We ran PET-OMAD-S (machine-learned potential) on HgGaSeTe (P4/mmm) and found that its enthalpy of formation is -0.16 eV atom⁻¹.
We ran PBE+D3(BJ) on Zr2TiS3Se3 (P3m1) and found that its enthalpy of formation is -1.42 eV atom⁻¹.
We ran PBEsol on ZrSc5N6 (C2/m) and found that its calculated bandgap is 0.00 eV.
We ran PBE+D3(BJ) on W4Se5Te3 (Cm) (+2.4% biaxial strain in the (100) plane) and found that its volume is 22.4 Å^3/atom.
When zinc-blende GeC (F-43m) is calculated with HSE06@PBE, the calculated bandgap is 2.41 eV.
We ran r2SCAN+rVV10 on PbMgSe2 (Cm) and found that its calculated bandgap is 0.92 eV.
We ran MACE-MPA-0 (machine-learned potential) on ordered HfSn0.5Si0.5O4 (Immm) and found that its enthalpy of formation is -2.90 eV atom⁻¹.
We ran PBEsol on ordered Ge0.5Si0.5P (Cm) and found that its calculated bandgap is 0.00 eV.